Simulation summary

Task: estimate the Stillinger-Weber (force field) result for wurtzite mercuric sulfide (P6$_3$mc) (ε_[11$\bar{2}$0] = -2.4%, uniaxial).
Answer: lowest optical phonon at the zone centre (negative if imaginary) 54.13 cm⁻¹